- Na5Li3Te4 (space group P-43m, cubic): r2SCAN meta-GGA (remark: doubtful: it includes the strain energy of another functional's geometry) formation energy referenced to the Fm-3m phases of Li2Te and Na2Te 39.46 meV per atom